Computed values

Task: estimate the DD-PBE0 on HSE06 geometries result for Si substituting for N (Si_N) in wurtzite AlN (charge 0, spin 1/2, about C1 symmetry, nucleus: Al with 3 N at 1.88 to 1.89 Å and 1 Si at 2.25 Å, 2.25 Å from the atom with the most spin) (remark: the isotropic part lacks core polarization).
Answer: isotropic component of the aluminum-27 hyperfine interaction -14.6 MHz and axial hyperfine coupling constant b of ²⁷Al with A∥ = a + 2b 0.44 MHz

Task: estimate the HSE06 result for the vacancy–N complex (V_Al–N_O) in alpha-Al2O3 (charge -3, spin 1/2, about C1 symmetry, nucleus: Al with 5 O at 1.85 to 2.00 Å and 1 N at 1.89 Å, 1.89 Å from the atom with the most spin) (remark: the isotropic part lacks core polarization).
Answer: isotropic component of the aluminum-27 hyperfine interaction -28.6 MHz and axial hyperfine coupling constant b of ²⁷Al with A∥ = a + 2b 0.66 MHz

Task: estimate the HSE06 result for the Au–Al complex (Au_Si–Al_Si) in diamond cubic Si (space group Fd-3m) (charge -1, spin 1/2, about Cs symmetry, nucleus: Al with 3 Si at 2.43 to 2.44 Å and 1 Au at 2.53 Å, part of the defect, 3.77 Å from the atom with the most spin) (remark: the isotropic part lacks core polarization).
Answer: isotropic component of the aluminum-27 hyperfine interaction -11.3 MHz and axial hyperfine coupling constant b of ²⁷Al with A∥ = a + 2b -0.71 MHz